N atom occupying a grain-boundary interstice in hcp Ru, asymmetric 70° boundary, (10 -6 -4 1)/(8 -6 -2 -9), site ranked 3 of 130 by stability with a machine-learned interatomic potential (1 = most stable), 0.99 solute atoms/nm² | r²SCAN | shortest N-Ru contact: 1.92 Å | Q_Bader of solute N: -1.01 e | nitrogen solute atomic volume from Voronoi tessellation: 10.6 Å³